Calculated properties

| Crystal | Symmetry | System | Functional | Remark | Result |
|---|---|---|---|---|---|
| hexagonal TiB2 | P6/mmm, no. 191 | N interstitial migration, along the fastest direction [001], p(N2) = 1 bar, assuming a dilute solution and no compound formation | r²SCAN+rVV10 + harmonic transition-state theory on rescaled r²SCAN geometries and vibrations | not checked against measurements; one hop wasn't confirmed by a DFT saddle, so a barrier may be higher; reaching this path from the most stable site may cost more | log10 of the permeability in atoms/(m s) (100 °C) -49.4; log10 of the permeability in atoms/(m s) (400 °C) -19.5; log10 of the permeability in atoms/(m s) (800 °C) -5.6 |
| hexagonal Ti | P6_3/mmc, no. 194 | freestanding NW (wire axis ∥ [10-10], D = 1.02 nm), periodic cell containing 24 atoms | DFT (r2SCAN) | magnetic here, unlike the bulk, perhaps spuriously; a lower magnetic state may have been missed | largest atomic magnetic moment 1.26 μB; lowest atomic magnetic moment (negative if opposed to the largest) -1.26 μB; net sum of the atomic magnetic moments (per 24-atom cell) 0.01 μB |
| gas-phase dissociative electron attachment e⁻ + MnCpF → MnCp + F⁻ | - | - | CCSD(T)//ωB97X-D3(BJ) | not checked against measurements | thermochemical threshold energy at 0 K 2.13 eV |
| GaN(10-10) with NH2 and H coadsorbed one per site on all first-layer Ga and N atoms respectively | - | band of the Ga-N stretch of NH2 bonded to Ga (2 modes per cell) at the reacting site after the step N-H* + HfCl4 → N-HfCl3* + HCl, in-plane cell area of 1.0 nm² | r²SCAN+rVV10 | the product may have lower forms | mean length of the stretching bonds 1.877 Å; Cartesian force constant between the bond's two atoms (along the bond) 14.4 eV/Å² |